{"formula": "S diffusing along a symmetric Σ5 (310)[001] tilt boundary in BCC molybdenum", "xc": "r²SCAN", "remark": "this method missed its lab check", "activation energy including any defect formation (along [001]) [eV]": 1.34, "activation energy including any defect formation (along [1-30]) [eV]": 1.34, "activation energy in the easiest direction minus the bulk's [eV]": -1.55, "activation energy in the easiest direction minus the bulk's, plus the segregation energy [eV]": -3.80}
{"formula": "reaction CHCHCH* → C2H2* + CH* on Al/Cu-terminated η2-CuAl(001) (axes b < c < a)", "xc": "r2SCAN+rVV10//rev-vdW-DF2", "remark": "not checked against measurements", "reaction energy (each species adsorbed separately) [eV]": 0.64}
{"formula": "a-InZnO (In:Zn = 1:5)", "case": "In atom (bonded to 5 O at 2.06 to 2.21 Å), defect-free, quenched sample 6", "xc": "r²SCAN", "remark": "such values missed their lab check, which had only other elements; a learned potential made the glass; the sign means little, as η is near 1", "quadrupole coupling C_Q of ¹¹⁵In [MHz]": 173, "field-gradient asymmetry η": 0.93}
{"formula": "wurtzite aluminium nitride", "case": "O–Si defect pair (O_N–Si_Al), charge +1, spin 1/2, about Cs symmetry, nucleus: Al with 4 N at 1.87 to 1.92 Å, 3.02 Å from the atom with the most spin, mean of 2 alike", "xc": "r2SCAN on HSE06 geometries", "remark": "this charge is never the stable one; the isotropic part lacks core polarization", "isotropic ²⁷Al hyperfine coupling a [MHz]": 31.8, "axial ²⁷Al hyperfine coupling b (A∥ = a + 2b) [MHz]": 1.77}